{"formula": "Al(dmap)(CH3)2 adsorbed on Al-terminated Ni2Al3(10-11)", "case": "dmap: 1-dimethylamino-2-propoxide", "xc": "rev-vdW-DF2", "remark": "this method missed its lab check", "adsorption energy E_ads (negative = bound) [eV]": -1.58, "formation energy (reference states: Al(s), CH₄(g), H₂O(g), NH₃(g), H₂(g)) [eV]": 2.63}
{"formula": "AlClI₂* → AlI₂* + Cl* on Al/Co-terminated CoAl(110) with 6.6 Cl per nm² already adsorbed", "case": "simulation cell of 0.91 nm² in the surface plane", "xc": "harmonic transition-state theory on r²SCAN+rVV10//rev-vdW-DF2", "remark": "the same calculation in rev-vdW-DF2 missed its lab check on clean surfaces' barriers; the energy of spin polarization is rev-vdW-DF2's; the program warned about an electronic state; the layer rearranges into a higher form than its reference, and a lower one may exist; any barrier to entering the layer is left out; no saddle was found on the path; the slab's lower magnetic state isn't used; may be too fast, as any rise to the separated fragments isn't counted", "log10 γ (reaction probability per gas-phase collision with the surface, no blocking by the layer, 300 °C)": -1.6}
{"formula": "clean m-HfO₂(001)", "case": "Cl atom (bonded to Ta; Cl-Ta 2.33 Å) of intact adsorbed TaCl5, adsorbed at a surface density of 0.95 × 10¹⁴ per cm²", "xc": "HSE06 ΔSCF on r²SCAN+rVV10 geometries", "remark": "not checked against measurements; the surface is metastable, as it has a lower form; at best metastable, as a reacted form is lower", "E_B(Cl 2p3/2) minus mean E_B of the 5 Cl bonded to Ta in gaseous TaCl₅ [eV]": -1.06}
{"formula": "amorphous In-Ga-Zn-O (In:Ga:Zn = 1:3:6)", "case": "Zn atom (neighbours O at 1.97, 2.02 and 2.10 Å; H at 1.68 Å; nearest metal Ga at 3.01 Å; 1.68 Å from the defect) at interstitial H (charge -1; as H on metal; nearest metals Zn at 1.7 Å, Ga at 1.9 Å, Ga at 2.8 Å, In at 2.8 Å and Zn at 2.9 Å)", "xc": "HSE06 ΔSCF on r²SCAN geometries", "remark": "not checked against measurements; a learned potential made the glass; usually not the lowest form at this charge; without the cell's charged background, about 0.2 eV higher per unit of positive charge", "XPS chemical shift ΔE_b of the Zn 2p level relative to its mean in the defect-free film [eV]": 0.06}
{"formula": "zirconium boride", "sg": "#191", "case": "dissolved Ir, rich limits from the elemental reference phases or the onset of spontaneous vacancy formation, neglecting secondary compound phases", "xc": "RPBE on r²SCAN geometries", "remark": "not checked against measurements; may not be converged with the cell's size; this route is in doubt", "equilibrium interstitial diffusion activation energy Q in the Zr-rich limit, measured from its lowest-energy site [eV]": 8.13, "equilibrium interstitial diffusion activation energy Q in the B-rich limit, measured from its lowest-energy site [eV]": 8.84}
{"formula": "(111) face of silicon with one OH grafted onto each outermost silicon atom", "case": "band of the Si-O stretch of OH bonded to Si (5 modes per cell) at the reacting site before the step O-H* + SiMe3(NMe2) → O-SiMe3* + HNMe2, lateral cell size 1.2 nm²", "xc": "r²SCAN+rVV10", "remark": "an idealized termination", "intensity-weighted band center in the harmonic approximation [cm⁻¹]": 833, "ν̃_harm with H replaced by ²H [cm⁻¹]": 834}
{"formula": "interstitial H in amorphous In-Ga-Mg-O with an In:Ga:Mg atomic ratio of 1:1:1", "case": "site average, E_F at the conduction-band edge, referenced to ½H₂", "xc": "HSE06", "remark": "a learned potential made the glass; not checked against measurements; some of its traps are shallow in r2SCAN, and may ionise in a larger cell", "defect formation energy E^f[X^q] for q = -1 [eV]": 0.32}
{"formula": "bare wurtzite ZnO(10-10)", "case": "surface Zn atom (bonded to 3 O, and to C of the adsorbate; 0.3 Å above the adsorbate-free surface's top heavy atom) beside the adsorbed product of the step InMe3 → InMe2* + Me*, coverage 0.75 per nm²", "xc": "HSE06 ΔSCF on r²SCAN+rVV10 geometries", "remark": "its lab check passed, but had no case like this; its calibration, in a metal, may not carry over; the product may have lower forms", "binding energy E_b of the zinc 2p3/2 level with respect to the vacuum level of the surface without adsorbates (calibrated to one measured line) [eV]": 1025.80}
{"formula": "attack of HF₂⁻, accompanied by NH₄⁺, that cleaves the Si–O bond of Si(OSiH₃)₂(OH)-OH (a molecular model of SiO₂) in water", "case": "with 3 extra water molecules treated explicitly, 1 mol L⁻¹ preassembled etchant, via an associative pathway", "xc": "LC-ωPBE-D3(BJ)/SMD//B3LYP-D4", "remark": "this method missed its lab check", "Gibbs free energy barrier at 25 °C (largest rise from the reactants or any preceding minimum) [kJ/mol]": 58.6, "decadic logarithm of the Eyring–Polanyi rate per bond in s⁻¹ at 25 °C with the pre-formed etchant complex at 1 mol dm⁻³": 2.5}
{"formula": "transition state of the gas-phase insertion SiH(N(CH3)2)3 + SiF2 → CH3N(CH3)Si(N(CH3)2)(SiHF2)N(CH3)CH3", "case": "singlet-state reaction", "xc": "ωB97X-D3(BJ)", "magnitude of ν_imag [cm⁻¹]": 354, "Hirshfeld fragment charge (first reactant) [e]": 0.18}
{"formula": "reaction Zr(CH3C(CH2)CH3)CpCl2* → ZrCpCl2* + CH3C(CH2)CH3* on Al-terminated D023-ZrAl3(110)", "xc": "RPBE//rev-vdW-DF2", "remark": "this method puts whole depositions too far uphill; a bond is so stretched that an adsorbate may be little more than its pieces", "ΔE of reaction with adsorbates at infinite separation [eV]": -1.35}
{"formula": "clean (100) surface of germanium with p(2×2) ordering of buckled dimers", "case": "surface Ge atom (bonded to 3 Ge, and to O of the adsorbate; 0.7 Å below the adsorbate-free surface's top heavy atom) beside intact adsorbed H2O, adsorbed at a surface density of 0.78 × 10¹⁴ per cm²", "xc": "HSE06 ΔSCF on r²SCAN+rVV10 geometries", "remark": "a 3p hole stands in for the 3d one", "binding energy E_b of the germanium 3d5/2 level with respect to the vacuum level of the surface without adsorbates (calibrated to one measured line) [eV]": 34.38, "germanium 3d5/2 core-electron binding energy shift (ΔCEBE) from the same level in the substrate [eV]": 0.56}